| compound | symmetry | system | method | remark | result |
|---|---|---|---|---|---|
| tetragonal TaVGe | P4/nmm | - | MACE-MPA-0 (machine-learned potential) | - | average volume per atom 15 Å3/atom |
| Mg2AuAg | Fm-3m | started as I4/mmm | r2SCAN | - | mean density of states in a window of roughly ±0.2 eV centred on E_F 0.262 states/eV per atom; ⟨v_F⟩ 13.07 10⁵ m/s; intraband plasma frequency ω_p (isotropic average) 8.340 eV; bulk resistivity × MFP, directional mean 9.658 10⁻¹⁶ Ω m²; energy relative to the Fm-3m phase -2.53 meV/atom |
| cubic YTiPtPd | F-43m | - | MACE-MPA-0 (machine-learned potential) | doubtful: the cell is unstable against strain in DFT | C11 146.6 GPa; C12 107.7 GPa; C44 -75.88 GPa |
| tetragonal Ag2HgGeS4 | I-42m | -1% biaxial strain in the (001) plane | PBEsol | - | strain energy per atom 0.745 meV/atom; average in-plane stress (tensile positive) -0.537 GPa |
| TlHBr | Immm | - | GAM | - | calculated E_g^dir 2.686 eV |
| monoclinic CuAgSn2N2O2 | Pm | on the lattice of CuAgGe2N2O2 | HSE06 | doubtful | calculated E_g^dir 1.593 eV |
| tetragonal AuBiO4 | I-4 | - | PBEsol | doubtful: two programs disagree under PBEsol | formation enthalpy -0.4 eV atom⁻¹ |
| orthorhombic NbHfAl | Imma | - | PET-OMat-S (machine-learned potential) | doubtful: it relaxed to a cell whose proportions differ from the given one's by over 8% | formation enthalpy 0.1 eV atom⁻¹ |